wurtzite GaN in P63mc, N on Ga's site, charge +1, spin 1/2, about C3v symmetry, nucleus: Ga with 4 N at 1.95 to 1.97 Å, 5.57 Å from the atom with the most spin
functional: PBEsol on HSE06 geometries
⁶⁹Ga quadrupole coupling constant: 5.64 MHz
∫(ρ↑ − ρ↓) dV over the atom's Voronoi cell: 0.001 electrons

monoclinic Ga₂O₃, pair made of a vacant gallium site and germanium incorporated on the gallium sublattice, charge 0, spin 1, on the Ga site with 4 O at a mean 1.84 Å and the Ga site with 4 O at a mean 1.84 Å, about C2h symmetry, nucleus: Ga with 6 O at 1.92 to 2.08 Å, 1.98 Å from the atom with the most spin, mean of 4 alike
functional: r2SCAN on HSE06 geometries
⁶⁹Ga quadrupole coupling constant: 10.9 MHz
∫(ρ↑ − ρ↓) dV over the atom's Voronoi cell: -0.007 electrons